First-principles data

compound  symmetry  system  theory  result
Fe2BeAl3  Fd-3m  -  r2SCAN meta-GGA  ΔEf -0.2 eV/atom
HfTa2C3  P4/nmm  -  r2SCAN meta-GGA  net spin moment 0.0 μ_B/atom
TlInTeO6  P4_2nm  -  r²SCAN+rVV10  net spin moment 0.0 μ_B/atom
NiGa4N5  P-4m2  point defect V_N^×, N-rich conditions  r2SCAN meta-GGA  E_f -0.1 eV